DFT results

* Ruddlesden-Popper Sr3Hf2O7, stress-free, space group Cmc21, the ideal Ruddlesden-Popper cell's axes a ≤ b: GGA-PBEsol (remark: the same calculation in r2SCAN+rVV10 missed its lab check) a-axis soft-mode frequency 123 cm-1, soft-mode frequency (E ∥ b) 123 cm-1, wavenumber of the soft transverse optical phonon polarised along c 147 cm-1, ratio of the soft-mode dielectric strength to the ionic permittivity along a 0.16, soft-mode fraction of the ionic dielectric tensor component ε_ion,bb 0.16, soft-mode dielectric strength normalised to the sum over all polar phonons (E ∥ c) 0.17
* surface reaction cyclo[C(CHCH2)CHCHCHCH](ads) → cyclo[C(CHCH)CHCHCHCH](ads) + H(ads) on Ni(111): RPBE//rev-vdW-DF2 activation barrier relative to the adsorbed reactant 0.71 eV
* BC(a) → B(a) + C(a) step on the NiSi2(111) slab terminated by Si: RPBE//rev-vdW-DF2 (remark: not checked against measurements) reaction energy with each species adsorbed separately 1.43 eV
* NO on θ = 0.5 ML O (threefold hollows, 2×1) on Mo(110), coverage 0.89 per nm², intact: vdW-DF2 (remark: not checked against measurements; a bond of the surface opens) adsorbate binding energy Eb (more negative = stronger binding) -2.26 eV